With DFT-LDA, we obtain for AgTi<sub>2</sub> in I4/mmm (pressure: 1.5 GPa) a density of states within about 0.2 eV of the Fermi level of 0.678 states/eV per atom and a mean Fermi velocity of 3.438 10⁵ m/s.
With DFT (PBE), we obtain for TiNdO<sub>2</sub>S in P4/mmm a density of states within about 0.2 eV of the Fermi level of 0.924 states/eV per atom, a spin polarisation near the Fermi level of 72.99 % and a largest spin moment on one atom of 3.234 μB.